DFT results

| Formula | Symmetry | Case | Functional | Remark | Result | measured |
|---|---|---|---|---|---|---|
| LaTeSe2O | P4/nmm, #129 | +2.25% biaxial strain in the (001) plane | GGA-PBEsol | - | density of states within about 0.2 eV of the Fermi energy 0.186 states/eV per atom; mean in-plane normal stress in the tension-positive convention 3.688 GPa | - |
| CuCr2Zr3 | Cmmm, #65 | - | r²SCAN | - | density of states within about 0.2 eV of the Fermi energy 0.895 states/eV per atom; spin polarisation near the Fermi level -47.77 %; largest local magnetic moment (spin contribution) 3.013 Bohr magnetons | - |
| Ta5Nb4 | Fmmm | -2.25% uniaxial strain along [010] | GGA-PBEsol | - | density of states within about 0.2 eV of the Fermi energy 1.386 states/eV per atom; energy relative to the unstrained structure 5.055 meV per atom; longitudinal stress in uniaxial tension (+) or compression (−) -4.177 GPa | - |
| LaPdAuSn2 | P4/nmm | - | GGA-PBEsol | - | density of states within about 0.2 eV of the Fermi energy 0.398 states/eV per atom | - |
| PdRhO2 delafossite | - | -1.6% uniaxial strain along [0001] | r²SCAN | - | density of states within about 0.2 eV of the Fermi energy 0.145 states/eV per atom; energy relative to the unstrained structure 3.075 meV per atom; longitudinal stress in uniaxial tension (+) or compression (−) -5.096 GPa | - |
| MnP-type zirconium monotelluride | - | +4.5% shear strain between [010] and [001] | OFR2 | - | density of states within about 0.2 eV of the Fermi energy 0.413 states/eV per atom; energy relative to the unstrained structure 7.512 meV per atom; shear stress τ 2.199 GPa | - |
| Zr8W | I4/mmm | - | HSE | - | density of states within about 0.2 eV of the Fermi energy 1.289 states/eV per atom | - |
| scandium digermanide (ScGe2) | Cmcm, #63 | +1.12% shear strain between [100] and [001] | HSE | - | density of states within about 0.2 eV of the Fermi energy 0.315 states/eV per atom; energy relative to the unstrained structure 0.586 meV per atom; shear stress τ 0.933 GPa | - |
| CrRu2Rh6 | C2/m | +1.2% biaxial strain in the (001) plane | r²SCAN | - | density of states within about 0.2 eV of the Fermi energy 1.087 states/eV per atom; energy relative to the unstrained structure 6.795 meV per atom; mean in-plane normal stress in the tension-positive convention 6.528 GPa | - |
| LaAs2 | Cmmm | - | r2SCAN-L | - | density of states within about 0.2 eV of the Fermi energy 0.337 states/eV per atom | - |
| Al5RuSc | P4/mmm, #123 | - | vdW-DF2 | - | density of states within about 0.2 eV of the Fermi energy 0.405 states/eV per atom | - |
| dimanganese nitride (Mn2N) | Pnnm, #58 | +2% biaxial strain in the (001) plane | MS0 | - | density of states within about 0.2 eV of the Fermi energy 0.426 states/eV per atom; spin polarisation near the Fermi level 6.12 %; largest local magnetic moment (spin contribution) 2.525 Bohr magnetons; energy relative to the unstrained structure 7.911 meV per atom; mean in-plane normal stress in the tension-positive convention 8.470 GPa | unstrained Mn2N (orthorhombic, Pbcn): ordered moment 1.6 μB (for Mn, 120 K) |
| Fe4PtNi | P6/mmm | +1% biaxial strain in the (0001) plane | GGA-PBEsol | - | density of states within about 0.2 eV of the Fermi energy 1.282 states/eV per atom; spin polarisation near the Fermi level 32.27 %; largest local magnetic moment (spin contribution) 1.920 Bohr magnetons; μ_orb of the most magnetic element 0.050 Bohr magnetons; energy relative to the unstrained structure 3.233 meV per atom; mean in-plane normal stress in the tension-positive convention 4.645 GPa | - |
| SnCd6SiNF | F-43m, #216 | on the lattice of Ca6SnSiNF | GGA-PBEsol | doubtful | density of states within about 0.2 eV of the Fermi energy 0.384 states/eV per atom | - |
| tantalum monosulfide (TaS) | I4_1md, #109 | - | M11-L | - | density of states within about 0.2 eV of the Fermi energy 0.501 states/eV per atom; mean Fermi velocity ⟨vF⟩ 4.865 10⁵ m/s | - |
| In7Te | Fm-3m | -1.5% uniaxial strain along [110] | HSE | doubtful: the k-mesh, or the interpolation on it, may be too coarse | density of states within about 0.2 eV of the Fermi energy 0.403 states/eV per atom; energy relative to the unstrained structure -0.824 meV per atom; longitudinal stress in uniaxial tension (+) or compression (−) 0.420 GPa | - |
| Au2PdF5 | C2/m, #12 | +1% uniaxial strain along [100] | r2SCAN+D3(BJ) | doubtful | density of states within about 0.2 eV of the Fermi energy 0.277 states/eV per atom | - |
| Pb5GaMg4 | P4/mmm, #123 | - | r²SCAN | - | density of states within about 0.2 eV of the Fermi energy 0.407 states/eV per atom | - |
| Al8V | I4/mmm, #139 | - | GGA-PBEsol | - | density of states within about 0.2 eV of the Fermi energy 0.606 states/eV per atom; spin polarisation near the Fermi level 4.64 %; largest local magnetic moment (spin contribution) 0.729 Bohr magnetons | - |
| CoRu7W2 | P3m1, #156 | - | LDA | - | density of states within about 0.2 eV of the Fermi energy 0.905 states/eV per atom; spin polarisation near the Fermi level -1.25 %; largest local magnetic moment (spin contribution) 0.238 Bohr magnetons | - |
| IrNi3 | Immm, #71 | - | GGA-PBEsol | - | density of states within about 0.2 eV of the Fermi energy 1.783 states/eV per atom; mean Fermi velocity ⟨vF⟩ 1.968 10⁵ m/s | - |
| Ag2CaSi2 | I4/mmm, #139 | +2.4% biaxial strain in the (100) plane | GGA-PBEsol | - | density of states within about 0.2 eV of the Fermi energy 0.291 states/eV per atom; energy relative to the unstrained structure 11.51 meV per atom; mean in-plane normal stress in the tension-positive convention 3.916 GPa | - |
| Ba3Cu | Cmmm | on the lattice of Ba3Ni | r²SCAN | - | density of states within about 0.2 eV of the Fermi energy 1.359 states/eV per atom; mean Fermi velocity ⟨vF⟩ 2.223 10⁵ m/s | - |
| Mg5Eu | P6/mmm, #191 | - | LDA+U | - | density of states within about 0.2 eV of the Fermi energy 0.567 states/eV per atom; spin polarisation near the Fermi level -4.31 %; largest local magnetic moment (spin contribution) 6.783 Bohr magnetons | - |
| Cr2CoSe4 | C2/m, #12 | - | OFR2 | - | density of states within about 0.2 eV of the Fermi energy 0.315 states/eV per atom; spin polarisation near the Fermi level 89.65 %; largest local magnetic moment (spin contribution) 3.014 Bohr magnetons | - |
| InCu3 | Fm-3m, #225 | - | AM05 | - | density of states within about 0.2 eV of the Fermi energy 0.263 states/eV per atom; mean Fermi velocity ⟨vF⟩ 12.51 10⁵ m/s | - |
| Cr4Ta5 | I4/mmm, #139 | - | r²SCAN | - | density of states within about 0.2 eV of the Fermi energy 0.809 states/eV per atom | - |
| AlVTi5C3 | R3m, #160 | +1% uniaxial strain along [0001], other dimensions held | GGA-PBEsol | - | density of states within about 0.2 eV of the Fermi energy 0.602 states/eV per atom; spin polarisation near the Fermi level 16.67 %; largest local magnetic moment (spin contribution) 0.431 Bohr magnetons | - |
| RuPd3Ge4 | Pm | +3% biaxial strain in the (001) plane | WC | - | density of states within about 0.2 eV of the Fermi energy 0.432 states/eV per atom | - |
| Ni2TaHg | P4/mmm, #123 | - | HSE | - | density of states within about 0.2 eV of the Fermi energy 0.255 states/eV per atom; mean Fermi velocity ⟨vF⟩ 6.736 10⁵ m/s | - |
| Nb6CuAsP | P-6 | -1.2% biaxial strain in the (0001) plane | vdW-DF-cx | - | density of states within about 0.2 eV of the Fermi energy 0.868 states/eV per atom | - |
| Cd4La3 | Immm, #71 | - | HSE | doubtful | density of states within about 0.2 eV of the Fermi energy 0.755 states/eV per atom | - |